Calculated properties

| Formula | Symmetry | Theory | Remark | net magnetization [μB/atom] |
|---|---|---|---|---|
| CuCd2GaS4 | Pmn21 | DFT-r2SCAN | - | 0.00 |
| SrTeO₃ | P2₁/m | DFT-HSE06 | - | 0.00 |
| cubic BiLi₃ | Fm-3m | r2SCAN+rVV10 | - | 0.00 |
| DyLiO₂ | P2₁/c | DFT-r2SCAN | 4f moments left out | 0.00 |
| TmCoSi2 | Cmcm | DFT-r2SCAN | 4f moments left out | 0.00 |
| Co₃Ta₂Si | P6₃/mmc | DFT-r2SCAN | the magnetic order is undecided | 0.07 |
| TiCa₂O₄ | I4/mmm | DFT-r2SCAN | - | 0.00 |
| Dy2Ta3Ge4 | Pnma | DFT-r2SCAN | 4f moments left out | 0.00 |
| Al₁₁ZnTi₄ | P4/mmm | DFT-r2SCAN | - | 0.00 |
| Cu₃Pd₂La₃ | P-62m | r2SCAN+rVV10 | - | 0.00 |
| Al₅₃InN₅₄ | R3 | DFT-r2SCAN | - | 0.00 |
| Be₃ZnTe₄ | I-42m | DFT-r2SCAN | - | 0.00 |